Q: What does optB88-vdW give for Ga2Al3N3P2 (R3m)?
A: The average DOS within approximately ±0.4 eV of the Fermi level is 0.075 states/eV per atom.

Q: What does MS1 give for a Bi-for-In substitution in alpha′-Ag3In (Pm-3m) (1 out of 8) (remark: doubtful)?
A: The average DOS within approximately ±0.4 eV of the Fermi level is 0.322 states/eV per atom.

Task: estimate the r²SCAN result for In3Ga4P4As3 (R3m).
Answer: lattice parameter along the a axis 4.054 angstrom and unit cell dimension c 69.89 angstrom

Task: estimate the r²SCAN result for VCu2(10-10) surface (P6/mmm) (7.2 Å thick film).
Answer: surface energy γ 2.6 J/m2

Task: estimate the GGA-PBEsol result for an Au-for-Ag substitution (next to 7 Ag and 6 Cu) in Ag5Cu3 (Pmm2) (1 out of 20).
Answer: substitution energy -0.3 eV

Task: estimate the vdW-DF2 result for the neutral O interstitial in Mo3VS6Se2 (P3m1) (supercell of 36 atoms) (remark: doubtful: the cells may differ in a second way, such as a distortion that only some of them made, so their differences needn't come from the stated change).
Answer: average DOS within approximately ±0.4 eV of the Fermi level 0.202 states/eV per atom, spin polarization P close to the Fermi level -20.89 %, total spin magnetic moment of the cell 2.431 μ_B and largest local spin magnetic moment μ_spin 0.665 μ_B

Q: What does SevenNet-l3i5 (machine-learned potential) give for a neutral Zn vacancy (site 1 of 2) in CaAu6Zn6 (C2/m) (26-atom cell, from the pure elements)?
A: The formation energy E_f is 0.7 eV.

Task: estimate the r²SCAN result for Sc6IrAg5(010) surface (Cmmm) (14.3 Å thick film).
Answer: average nearest-neighbor distance ⟨dNN⟩ 2.823 angstrom, slab thickness between the outermost nuclei 11.91 angstrom and smallest interatomic separation 2.707 angstrom